Computed values

formula, symmetry, case, method, remark, result
h-boron nitride, P6₃/mmc, "point defect Mg(B), net spin moment: 1 μB for charge 0, 0 μB for charge -1", HSE06, it has rearranged away from the named sites, mass-weighted displacement ΔQ between the charge states (0/-1) 1.97 amu^½ Å; largest displacement of an atom between the charge states (0/-1) 0.32 Å
initially clean β-Si₃N₄(101̄0) with 3.0 H/nm² adsorbed, -, surface area of 1.32 nm² per cell, HSE06//r2SCAN+rVV10, "a rebuilt layer, which a real surface needn't reach", highest occupied level of the slab's upper half (relative to vacuum) -5.64 eV; lowest unoccupied level of the slab's upper half (relative to vacuum) -2.40 eV